{"compound": "N3Ta2V", "space_group": "P-6m2", "system": "C_N defect (next to 6 Ta), sublattice concentration 1/12", "method": "r²SCAN", "ΔE_sub [eV]": 2.0}
{"compound": "Ag2AlF6K", "space_group": "R-3", "system": "Cs_K defect, sublattice concentration 1/4", "method": "GGA-PBEsol", "ΔE_sub [eV]": 0.3}
{"compound": "CdGaInO4", "space_group": "Cm", "system": "N_O defect (next to 2 Cd, 1 Ga and 1 In), sublattice concentration 1/16", "method": "MS-PBEl", "remark": "doubtful: it includes the strain energy of another functional's geometry", "ΔE_sub [eV]": 4.4}
{"compound": "BCNa", "space_group": "P-6m2", "system": "Ge_B defect, sublattice concentration 1/12", "method": "r²SCAN", "ΔE_sub [eV]": 2.8}
{"compound": "delta′-Ti2N", "space_group": "I41/amd", "system": "La substituting for Ti, 1 in 20", "method": "DFT-LDA", "remark": "doubtful: it includes the strain energy of another functional's geometry", "ΔE_sub [eV]": 3.6}
{"compound": "CN2OSn2", "space_group": "Pccn", "system": "Br_O defect, sublattice concentration 1/8", "method": "HSE", "remark": "doubtful: the cell isn't fully relaxed", "ΔE_sub [eV]": 3.2}
{"compound": "Ta5C2N3", "space_group": "Cm", "system": "Nb substituting for Ta (site 5 of 5), 1 in 15", "method": "r²SCAN", "ΔE_sub [eV]": 0.0}
{"compound": "RhRu3Y4", "space_group": "P4/mmm", "system": "Co_Ru defect (site 2 of 3), sublattice concentration 1/12", "method": "r²SCAN", "ΔE_sub [eV]": 0.6}